Simulation summary

- slab model of the orthorhombic Pca21 HfO2 (111) surface (free-standing, 5 cation layers), top and bottom surfaces each with 1 adsorbed NH3 per 45 Å² cell, polar direction c: one-shot HSE06 on r2SCAN+rVV10 orbitals and geometries (remark: not checked against measurements; sensitive to the arrangement of H; the k-mesh can miss a band edge) surface ionization energy at the positive end of the polarization 4.61 eV, ionisation potential at the negatively polarised face 6.59 eV, electron affinity E_vac − E_C on the side with positive bound polarization charge 0.70 eV, P− surface electron affinity 2.68 eV, calculated band-gap energy (counting any surface states) 3.9 eV